First-principles data

formula & symmetry & system & method & work function [eV] \\
\hline
Sc$_{2}$HfB$_{6}$ & P6/mmm, no. 191 & (10$\bar{1}$0) surface plane, 4.7 Å film & r2SCAN+SOC & 4.1 \\
Y$_{6}$CuSe$_{3}$S$_{2}$ & C2/m, no. 12 & (010) surface plane, 17.8 Å film & HSE06 & 2.6 \\
Ta$_{8}$Cr & I4/mmm, no. 139 & (110) surface plane, 6.9 Å film & PBEsol & 4.9 \\
Au$_{8}$Ag$_{3}$ & - & (100) slab, about 13 Å thick ({510} on the underlying cubic axes), with Hg for the outermost Au & HISS & 4.5 \\